{"compound": "CsCl-type LaHg", "space_group": "Pm-3m", "system": "(110) surface, 8.3 Å film", "method": "PBEsol", "surface energy [J/m2]": 1.07}
{"compound": "wurtzite SiC (10-10)", "system": "5.4-Å-thick slab passivated with hydrogen", "method": "HSE06@PBE", "electron affinity [eV]": 1.21}
{"compound": "monoclinic FeAsS", "space_group": "#14", "method": "LDA", "shortest distance between two atoms [Å]": 2.151}
{"compound": "monoclinic P2Se3", "space_group": "#14", "system": "two-dimensional crystal, 1-layer-thick film", "method": "PET-OMAD-S+D3(BJ) (machine-learned potential)", "cleavage energy [J/m2]": 0.57}
{"compound": "rutile VO2", "space_group": "P42/mnm", "system": "(100) surface, 9.1 Å film", "method": "r2SCAN", "work function [eV]": 5.99, "observed": "VO2 (P21/c): work function = 4.81 eV"}
{"compound": "cubic La3Mg (111)", "space_group": "#221", "system": "11.6 Å thin film", "method": "PBE", "remark": "doubtful: it includes the strain energy of another functional's geometry", "surface energy [J/m2]": 0.74}
{"compound": "MoGeSi", "space_group": "Cmcm", "system": "(001) surface, 11.6 Å film", "method": "optB88-vdW", "calculated band gap [eV]": 0.00}
{"compound": "rhombohedral ordered Ge0.25Si0.75 (11-20)", "space_group": "#160", "system": "7.8-Å-thick slab passivated with hydrogen", "method": "r2SCAN", "electron affinity [eV]": 3.38}